Calculated properties

bare TiN(100), reaction [C6H5S]* + Mo(CO)6 → [C6H5S]Mo(CO)5* + CO at a full inhibitor layer of benzenethiol (bound by PhSH → C6H5S* + ½ H2; 2.8 per nm²), 1.78 nm² cell; rev-vdW-DF2//r²SCAN+rVV10 (remark: not checked against measurements); reaction energy (from the separated reactants to the adsorbed products) 0.20 eV
bare NiSi(010), in the setting Pnma, whose b is the shortest axis, reaction MoO2Cl2 → MoO2Cl2* (between the inhibitors) at a full inhibitor layer of butanethiol (bound by BuSH → C4H9S* + H*; 4.4 per nm²), less one molecule per cell,, 1.13 nm² cell; optB88-vdW//r²SCAN+rVV10 (remark: not checked against measurements; other bonds change too; the reference layer relaxed to a lower form; the slab has a lower form); reaction energy (from the separated reactants to the adsorbed products) -2.13 eV
bare Pt(111), reaction HfCp(NMe2)3 → Hf(NMe2)3* + C5H5* (HfCp(NMe2)3 = (cyclopentadienyl)tris(dimethylamido)hafnium), 1.07 nm² cell; r²SCAN+rVV10 (remark: not checked against measurements; its electronic state is in doubt); reaction energy (from the separated reactants to the adsorbed products, with the surface annealed) -4.31 eV
bare (001) face of TiSi₂ in the C54 structure (Strukturbericht notation), reaction Hf(NMe2)4 → Hf(NMe2)3* + NMe2* (Hf(NMe2)4 = tetrakis(dimethylamido)hafnium) at a full inhibitor layer of ethanol (bound by EtOH → C2H5O* + H*; 5.1 per nm²), less one molecule per cell,, supercell area of 1.57 nm²; rev-vdW-DF2//r²SCAN+rVV10 (remark: not checked against measurements; the slab has a lower form); reaction energy (from the separated reactants to the adsorbed products) 0.63 eV
clean (110) surface of molybdenum, reaction MoO2Br2 → MoOBr2* + O* at a full inhibitor layer of butanethiol (bound by BuSH → C4H9S* + ½ H2; 5.9 per nm²), supercell area of 1.54 nm²; r²SCAN+rVV10 (remark: not checked against measurements; the inhibitors move aside, over an unknown barrier); reaction energy (from the separated reactants to the adsorbed products) -2.42 eV
OH-terminated amorphous HfO₂ (6.7 OH nm⁻²), reaction HfCl4 → HfCl3* + Cl* at a full inhibitor layer of isopropanol (bound by iPrOH + OH* → C3H7O* + H2O; 5.0 per nm²), supercell area of 1.19 nm²; ωB97M-V//r²SCAN+rVV10 (remark: not checked against measurements; includes a rearrangement of the surface; one patch of a glass that a learned potential made; other bonds change too); reaction energy (from the separated reactants to the adsorbed products) -0.83 eV
bare cubic TaN(100), distorted, reaction EtOH → OEt* + H* (by O-H scission, on the surface's metal atoms; EtOH = ethanol), 1.54 nm² cell; rev-vdW-DF2//r²SCAN+rVV10 (remark: not checked against measurements; a structure isn't fully relaxed; its electronic state is in doubt; the ideal slab's distortion is peculiar to this cell); reaction energy (from the separated reactants to the adsorbed products) -2.22 eV
amorphous RuO₂ film on Ru(0001) bearing 3.8 OH/nm² (model of the native oxide on Ru), reaction MoCl5 → MoCl4* + Cl* at a full inhibitor layer of aniline (bound by aniline + OH* → C6H6N* + H2O; 3.8 per nm²), supercell area of 1.57 nm²; r²SCAN+rVV10 (remark: not checked against measurements; its electronic state is in doubt; one patch of a glass that a learned potential made); reaction energy (from the separated reactants to the adsorbed products) -1.09 eV
clean (0001) surface of ruthenium, reaction CH3O3S* + H2O → MeSO3H + OH* at a full inhibitor layer of methanesulfonic acid (bound by MeSO3H → CH3SO3* + ½ H2; 5.7 per nm²), supercell area of 1.57 nm²; RPBE//r²SCAN+rVV10 (remark: r2SCAN+rVV10 missed its lab check on layers' densities and losses; the reference surface relaxed to a lower form); reaction energy (from the separated reactants to the adsorbed products) 0.73 eV; reaction energy (from the separated reactants to the separated products) 1.10 eV; desorption energy of the gaseous product 0.38 eV
wurtzite-structure (B4) CoO(0001) with 5.7 bridging OH per nm², standing in for the native oxide of cobalt, reaction Ru(tmm)(CO)3 → C7H5O3Ru* + H* (by C-H scission, and then H2O leaves to the gas; Ru(tmm)(CO)3 = tricarbonyl(trimethylenemethane)ruthenium) at a full inhibitor layer of 3-hexyne (bound by hexyne + H* → C6H11*; 2.8 per nm²), less one molecule per cell,, supercell area of 1.40 nm²; HSE06-D3(BJ)//r²SCAN+rVV10 (remark: not checked against measurements); reaction energy (from the separated reactants to the adsorbed products) 0.17 eV; reaction energy (from the separated reactants to the separated products) 0.91 eV
OH-terminated amorphous Al₂O₃ (7.2 OH nm⁻²), reaction O-[C3H9Si]* + InCp → O-In* + [C3H9Si]C5H5 (InCp = (cyclopentadienyl)indium) at a full inhibitor layer of (dimethylamino)trimethylsilane (bound by SiMe3(NMe2) + H* → SiC3H9* + C2H7N; 2.7 per nm²), supercell area of 1.11 nm²; r²SCAN+rVV10 (remark: not checked against measurements; one patch of a glass that a learned potential made; the slab has a lower form); reaction energy (from the separated reactants to the adsorbed products) 1.14 eV; reaction energy (from the separated reactants to the separated products) 1.86 eV
clean (111) surface of copper, reaction Ru(EtCp)(dmpd) → C14H19Ru* + H* (by C-H scission; Ru(EtCp)(dmpd) = (2,4-dimethylpentadienyl)(ethylcyclopentadienyl)ruthenium) at a full inhibitor layer of 3-hexyne (bound by hexyne → C6H9* + ½ H2; 2.7 per nm²), supercell area of 1.48 nm²; r²SCAN+rVV10 (remark: not checked against measurements; a product has no bond to the surface, and might desorb; the inhibitors move aside, over an unknown barrier); reaction energy (from the separated reactants to the adsorbed products) 0.62 eV
clean (110) surface of tungsten, reaction SiH2(NEt2)2 → SiH(NEt2)2* + H* (SiH2(NEt2)2 = bis(diethylamino)silane) at a full inhibitor layer of aniline (bound by aniline → C6H6N* + ½ H2; 2.7 per nm²), supercell area of 1.48 nm²; rev-vdW-DF2//r²SCAN+rVV10 (remark: not checked against measurements); reaction energy (from the separated reactants to the adsorbed products) -0.47 eV
amorphous SiO₂ with 4.1 OH per nm² after the reaction O-H* + MoCp2H2 → O-MoH(C₅H₅)₂* + H₂, reaction MoH(C5H5)2* + H2 → MoH2(C5H5)2* + H* (with that H on an atom that held the fragment, and then MoC10H12 leaves to the gas), supercell area of 1.45 nm²; r²SCAN+rVV10 (remark: not checked against measurements; one patch of a glass that a learned potential made; the precursor's own reaction is doubtful; the slab has a lower form); reaction energy (from the separated reactants to the adsorbed products) -0.31 eV; reaction energy (from the separated reactants to the separated products) 0.87 eV; desorption energy of the gaseous product 1.19 eV
a-MoO₃ with 4.1 OH/nm² (Mo native oxide model), reaction Mo(MeCp)(CO)2(NO) → Mo(MeCp)(CO)(NO)* + CO (Mo(MeCp)(CO)2(NO) = dicarbonyl(methylcyclopentadienyl)(nitrosyl)molybdenum), supercell area of 1.46 nm²; optB88-vdW//r²SCAN+rVV10 (remark: not checked against measurements; one patch of a glass that a learned potential made; other bonds change too); reaction energy (from the separated reactants to the separated products) -0.05 eV
clean (111) surface of iridium, reaction Ru(EtCp)2 → Ru(EtCp)* + EtCp* (Ru(EtCp)2 = bis(ethylcyclopentadienyl)ruthenium), supercell area of 1.02 nm²; rev-vdW-DF2//r²SCAN+rVV10 (remark: not checked against measurements); reaction energy (from the separated reactants to the adsorbed products, with the surface annealed) -2.89 eV
hydroxylated w-ZnO(0001) with 5.6 bridging OH nm⁻², reaction O-H* + HfCl4 → O-HfCl3* + HCl at a full inhibitor layer of (dimethylamino)trimethylsilane (bound by SiMe3(NMe2) + H* → SiC3H9* + C2H7N; 2.8 per nm²), less one molecule per cell,, supercell area of 1.44 nm²; rev-vdW-DF2//r²SCAN+rVV10 (remark: not checked against measurements; the polar slab has an unscreened field); reaction energy (from the separated reactants to the separated products) -1.85 eV
amorphous Si3N4 with 4.3 NH2 and 4.3 NH per nm², reaction [C2H5S2]* + Ru(tmm)(CO)3 → [C2H5S2]Ru(tmm)(CO)2* + CO (Ru(tmm)(CO)3 = tricarbonyl(trimethylenemethane)ruthenium) at a full inhibitor layer of 1,2-ethanedithiol (bound by ethanedithiol + NH2* → C2H5S2* + NH3; 3.4 per nm²), 1.16 nm² cell; HSE06-D3(BJ)//r²SCAN+rVV10 (remark: not checked against measurements; its edge-sharing tetrahedra may be unusually reactive; one patch of a glass that a learned potential made; the reference layer relaxed to a lower form; the slab has a lower form); reaction energy (from the separated reactants to the adsorbed products) 0.06 eV; reaction energy (from the separated reactants to the separated products) 0.28 eV
OH-terminated amorphous Ta₂O₅ (4.7 OH nm⁻²), reaction Ru(PhEt)(Et-chd) → RuC8H12* + C8H10* (and then C8H10 leaves to the gas; Ru(PhEt)(Et-chd) = (1-ethyl-1,4-cyclohexadiene)(ethylbenzene)ruthenium), supercell area of 1.27 nm²; r²SCAN+rVV10 (remark: not checked against measurements; one patch of a glass that a learned potential made; the slab has a lower form); reaction energy (from the separated reactants to the adsorbed products, with the surface annealed) -0.42 eV; reaction energy (from the separated reactants to the separated products, with the surface annealed) 0.31 eV; desorption energy of the gaseous product 0.73 eV
Si0.5Ge0.5(100), with OH on each dimer's Si and H on its Ge, on alternate sides of the row, reaction Ge-H* + Hf(NMe2)4 → Ge-Hf(NMe2)3* + HNMe2 (Hf(NMe2)4 = tetrakis(dimethylamido)hafnium), 1.22 nm² cell; HSE06-D3(BJ)//r²SCAN+rVV10 (remark: not checked against measurements; one random arrangement of the alloy); reaction energy (from the separated reactants to the adsorbed products) -1.51 eV; reaction energy (from the separated reactants to the separated products) -0.65 eV; reaction energy (from the separated reactants to the separated products, with the surface annealed) -0.82 eV; desorption energy of the gaseous product 0.86 eV
hydroxylated rutile SnO₂ (110) slab with 4.7 terminal OH/nm² and 4.7 bridging OH/nm², reaction O-[C3H9Si]* + MoO2Cl2 → O-MoO2Cl* + [C3H9Si]Cl at a full inhibitor layer of (dimethylamino)trimethylsilane (bound by SiMe3(NMe2) + H* → SiC3H9* + C2H7N; 2.3 per nm²), supercell area of 1.29 nm²; HSE06-D3(BJ)//r²SCAN+rVV10 (remark: not checked against measurements; sensitive to the slab's thickness); reaction energy (from the separated reactants to the adsorbed products) -0.66 eV; reaction energy (from the separated reactants to the separated products) -0.17 eV
OH-terminated amorphous InGaZnO₄ (6.9 OH nm⁻²), reaction O-H* + Ru(PhEt)(Et-chd) → O-Ru(Et-chd)(PhEt·H)* (Ru(PhEt)(Et-chd) = (1-ethyl-1,4-cyclohexadiene)(ethylbenzene)ruthenium), supercell area of 1.16 nm²; r²SCAN+rVV10 (remark: not checked against measurements; one patch of a glass that a learned potential made; the slab has a lower form); reaction energy (from the separated reactants to the adsorbed products) -0.60 eV